Calculated properties

Calculations on Sr2SeS (R-3m) with a calculation of effective masses (r2SCAN on HSE06's structure, without spin-orbit coupling) yield a mean hole mass of 0.90 mₑ, a density-of-states mass of the electrons of 1.02 mₑ, an electron mass in the lightest direction of 0.41 mₑ, an electron mass in the heaviest direction of 0.42 mₑ, an electrons' distance to the next band at their edge of 2.75 eV and a density-of-states mass of the holes of 1.45 mₑ.
Calculations on NaSrSb (Pnma) with r2SCAN+rVV10, averaged at 300 K yield a mean hole mass of 0.67 mₑ.
Calculations on rhombohedral Cr2S3 (R-3) with r2SCAN+rVV10, averaged at 300 K yield a mean hole mass of 1.06 mₑ.
With r2SCAN, averaged at 300 K, we obtain for Tl3FeI2F4 (P4/mmm) a mean hole mass of 0.76 mₑ.